Computed values

## Al2O3 (P3121), (0001) surface, 11.0 Å film
LDA results
remark: doubtful: it includes the strain energy of another functional's geometry
surface energy: 1.6 J/m2
observed: Al2O3 (phase not stated): mean surface energy 0.9 J/m²

## tetragonal HfTiO4 (100) surface (I-4m2), 3.9 Å thick film
PBE results
remark: doubtful: it includes the strain energy of another functional's geometry
surface energy: 0.6 J/m2

## trigonal Ga2BAs3 (11-20) surface (P3m1), 5.8 Å thick film
PBE results
surface energy: 0.5 J/m2

## Bi2O2S (I4/mmm), (100) surface, 5.7 Å film
SCAN results
remark: doubtful: it includes the strain energy of another functional's geometry
surface energy: 1.0 J/m2

## orthorhombic MgSiN2 (100) surface (Pna21), 10.6 Å thick film
SevenNet-l3i5 (machine-learned potential) results
surface energy: 1.9 J/m2

## trigonal HfTa2C3 (10-10) surface (P-3m1), 8.3 Å thick film
r²SCAN results
remark: doubtful: it includes the strain energy of another functional's geometry
surface energy: 3.8 J/m2

## fct CoPt (101) surface, 6.5 Å thick film
MACE-MPA-0 (machine-learned potential) results
surface energy: 1.8 J/m2

## Nb2CN (P-3m1), (10-10) surface, 10.4 Å film
SevenNet-l3i5 (machine-learned potential) results
surface energy: 2.2 J/m2

## hexagonal NbC (11-20) surface (P63/mmc), 6.2 Å thick film
MEAM (force field) results
surface energy: 2.5 J/m2
observed: NbC (Fm-3m): mean surface energy 2.35 J/m²

## CuPt-type InAlP2 (11-20) surface, 8.0 Å thick film
LAK results
remark: doubtful: it includes the strain energy of another functional's geometry
surface energy: 0.8 J/m2

## ScZnInO4 (R3m), (11-20) surface, 5.1 Å film
MACE-MPA-0 (machine-learned potential) results
surface energy: 1.0 J/m2

## tetragonal LiBi (110) surface (P4/mmm), 4.7 Å thick film
r²SCAN results
remark: doubtful: it includes the strain energy of another functional's geometry
surface energy: 0.4 J/m2

## trigonal TiNb3Ru6Al2 (10-10) surface (P-3m1), 7.5 Å thick film
r²SCAN results
remark: doubtful: it includes the strain energy of another functional's geometry
surface energy: 2.9 J/m2

## rhombohedral InGaZnO4 (11-20) surface (R3m), 8.2 Å thick film
MACE-MPA-0+D3(BJ) (machine-learned potential) results
surface energy: 1.3 J/m2

## monoclinic Al3PAsSb (010) surface (Cm), 6.1 Å thick film
PET-OMAD-S+D3(BJ) (machine-learned potential) results
surface energy: 1.0 J/m2

## trigonal In3AsSb2 (11-20) surface (P3m1), 4.5 Å thick film
PET-MAD-S 1.6 (machine-learned potential) results
surface energy: 0.4 J/m2

## orthorhombic MgGeO2 (001) surface (Pnma), 10.1 Å thick film
SevenNet-0 (machine-learned potential) results
surface energy: 0.3 J/m2

## tetragonal Cs2RbI3 (110) surface (I4/mmm), 7.5 Å thick film
PBE+D3 results
remark: doubtful: it includes the strain energy of another functional's geometry
surface energy: 0.1 J/m2

## orthorhombic AlSb (100) surface (Cmcm), 8.2 Å thick film
PBEsol results
surface energy: 0.6 J/m2

## tetragonal HfSiSe (100) surface (P4/nmm), 5.3 Å thick film
CHGNet 0.3.0+D3(BJ) (machine-learned potential) results
surface energy: 1.6 J/m2

## Mn2CoNi (P4/mmm), (110) surface, 4.0 Å film
MEAM (force field) results
surface energy: 1.3 J/m2

## tetragonal NaS2 (110) surface (I-42d), 3.4 Å thick film
optB88-vdW results
remark: doubtful: it includes the strain energy of another functional's geometry
surface energy: 0.4 J/m2

## NaCl-type LaSb (001) surface, 19.6 Å thick film
PET-OMat-S (machine-learned potential) results
surface energy: 0.5 J/m2

## PtPdGeSi (P21/m), (010) surface, 7.2 Å film
PET-OMat-S (machine-learned potential) results
surface energy: 1.1 J/m2

## layered hexagonal AlN (11-20) surface (P63/mmc), 16.5 Å thick film
RPBE results
remark: doubtful: it includes the strain energy of another functional's geometry
surface energy: 1.7 J/m2

## monoclinic WAs2 (110) surface (C2/m), 9.3 Å thick film
PBE results
surface energy: 1.0 J/m2

## tetragonal LiAlO2 (001) surface (P41212), 6.3 Å thick film
PBEsol+D3 results
remark: doubtful: it includes the strain energy of another functional's geometry
surface energy: 1.9 J/m2

## tetragonal GaSnTe2 (110) surface (P4/mmm), 15.2 Å thick film
PBEsol results
surface energy: 0.2 J/m2

## trigonal Ta2NbC3 (10-10) surface (P-3m1), 8.2 Å thick film
PET-OMat-S (machine-learned potential) results
surface energy: 3.0 J/m2

## tetragonal Zr2SnSiO8 (100) surface (I-4m2), 10.2 Å thick film
r²SCAN results
remark: doubtful: it includes the strain energy of another functional's geometry
surface energy: 0.8 J/m2

## monoclinic AlPb (100) surface (C2/m), 21.1 Å thick film
PBE results
remark: doubtful: it includes the strain energy of another functional's geometry
surface energy: 0.4 J/m2

## tetragonal Pt2Si (100) surface (I4/mmm), 3.9 Å thick film
PBE results
remark: doubtful: it includes the strain energy of another functional's geometry
surface energy: 1.5 J/m2